We ran r2SCAN on Ge on Al's site next to a vacancy of N in wurtzite AlN (P63mc) (charge -2) (remark: such values missed their lab check, which had only other elements) and found that its Al 2p BE(defective) − BE(pristine), initial state only, 2-atom mean for the lower-valued of 2 kinds of site at 3.4 Å from the defect centre is -1.21 eV, its Al 2p BE shift vs. defect-free bulk in the initial-state approximation (single atom 3.4 Å from the defect centre, higher-valued of 2 environments at this distance) is -0.79 eV and its Al 2p binding energy shift relative to defect-free bulk in the initial-state approximation (single atom 3.6 Å from the defect centre) is -1.17 eV.
We ran r2SCAN on Ga on Al's site next to Zr on Al's site in alpha-Al2O3 (R-3c) (charge +1) (remark: such values missed their lab check, which had only other elements) and found that its initial-state contribution to the Al 2p XPS binding-energy shift from the pristine crystal, averaged over 3 atoms 2.9 Å from the defect centre is 0.36 eV and its initial-state contribution to the Al 2p XPS binding-energy shift from the pristine crystal, averaged over 2 atoms 3.0 Å from the defect centre is 0.47 eV.